A 2D slab of Sn2SeSO8 was studied in SevenNet-l3i5 (machine-learned potential), where its mixing enthalpy ΔH_mix with respect to SnSO4 and SnSeO4 in the same 2D structure equals 1.257 meV per atom.